{"formula": "FeCo4Ni3", "sg": "#115", "xc": "GGA-PBEsol", "density of states within about 0.4 eV of the Fermi level [states/eV per atom]": 0.988, "spin polarisation near the Fermi level [%]": -58.56, "largest spin moment on one atom [μB]": 2.681}
{"formula": "silicon(IV) oxide", "case": "thin film exposing the (0001) face, thickness ≈ 7 Å, Se substituted for the outermost O", "xc": "HSE06@PBE", "ionization potential [eV]": 7.2}
{"formula": "In6P5As", "sg": "C222", "xc": "GGA-PBEsol", "lattice constant a [Å]": 5.904, "lattice constant b [Å]": 17.70, "lattice constant c [Å]": 5.904}
{"formula": "YSc3InN5", "sg": "#107", "xc": "r²SCAN", "bulk modulus [GPa]": 193}
{"formula": "Ti2CN", "sg": "#123", "xc": "GGA-PBEsol", "formation energy [eV per atom]": -1.5}
{"formula": "Mn2IrGe", "sg": "#216", "case": "As on the Ge site (AsGe), on 1 of 8 sublattice sites", "xc": "r²SCAN", "density of states within about 0.4 eV of the Fermi level [states/eV per atom]": 0.818, "spin polarisation near the Fermi level [%]": -37.66, "net spin moment of the cell [μB]": 54.49, "largest spin moment on one atom [μB]": 3.348}
{"formula": "ZnCdRh4O8", "sg": "#216", "xc": "GGA-PBEsol", "transverse speed of sound in a polycrystal [km/s]": 2.529, "elastic Debye temperature [K]": 376.6}
{"formula": "Cd4Se3S", "sg": "#215", "xc": "PET-OMAD-S+D3(BJ) (machine-learned potential)", "shear modulus (Hill average) [GPa]": 13.47, "Young's modulus (Hill average) [GPa]": 37.51, "energy of mixing from CdSe and CdS in the F-43m structure [meV/atom]": 3.316, "Poisson's ratio (Hill average)": 0.392, "longitudinal speed of sound in a polycrystal [km/s]": 3.667, "transverse speed of sound in a polycrystal [km/s]": 1.544}
{"formula": "rutile iridium(IV) oxide (001) surface", "case": "4.7-Å-thick slab", "xc": "PET-OMat-S (machine-learned potential)", "surface energy [J/m²]": 2.5}
{"formula": "Mg3Zn2CdTe6", "sg": "#157", "xc": "GGA-PBEsol", "bulk modulus [GPa]": 41}
{"formula": "CsLaSi4", "sg": "#20", "xc": "GGA-PBEsol", "density of states within about 0.4 eV of the Fermi level [states/eV per atom]": 0.331}
{"formula": "NbWCN", "sg": "Pmm2", "case": "neutral W vacancy, 32-atom cell", "xc": "PW91", "density of states within about 0.4 eV of the Fermi level [states/eV per atom]": 0.284}
{"formula": "Al3As2Sb", "sg": "#119", "case": "neutral vacancy on the Sb sublattice (VSb), 30 atoms per supercell", "xc": "GGA-PBEsol", "mean outward shift of the defect site's first shell of neighbours [Å]": -0.473, "largest shift of a host atom [Å]": 0.572}
{"formula": "InGaP2 (100) surface", "sg": "#31", "case": "6.1-Å-thick slab", "xc": "GGA-PBE", "ionization potential [eV]": 5.5}
{"formula": "wolfram", "case": "thin film exposing the (111) face, thickness ≈ 7 Å, Fe substituted for the outermost W", "xc": "GGA-PBE", "mean distance to the nearest neighbour [Å]": 2.552, "height between the outermost atoms [Å]": 5.720, "distance from a replaced site to the nearest atom of the rest of the film [Å]": 2.433}
{"formula": "Pb3S2Se", "sg": "#71", "case": "neutral vacancy on the S sublattice (VS), 30-atom cell, μi = μi(pure element)", "xc": "r2SCAN+rVV10", "remark": "doubtful: it includes the strain energy of another functional's geometry", "formation energy [eV]": 2.4}